ZnIn₄Sb₄S in R3m was studied in LDA (remark: doubtful: it includes the strain energy of another functional's geometry), where its formation energy per atom equals -0.12 eV/atom.

In4As3P in Pm-3m was studied in LDA, where its formation energy per atom equals -0.06 eV/atom.

AgScZr2 in Pmm2 was studied in r²SCAN, where its formation energy per atom equals -0.09 eV/atom.

Within mBEEF, CaH₂S₂ in P3̄m1 (remark: doubtful: it includes the strain energy of another functional's geometry) is found to have a formation energy per atom of -1.03 eV/atom.

Within r²SCAN, TiWRhAl₃ in Amm2 is found to have a formation energy per atom of -0.47 eV/atom.

Within HSE, CsLiZnSe₂ in I4̄m2 (remark: doubtful: it includes the strain energy of another functional's geometry) is found to have a formation energy per atom of -1.23 eV/atom.

Within PET-OMat-S (machine-learned potential), Sc₃In₃AlGaN₈ in P2/m is found to have a formation energy per atom of -0.71 eV/atom.

Within LDA, Rb₂Cu₂OSe in Amm2 is found to have a formation energy per atom of -0.83 eV/atom.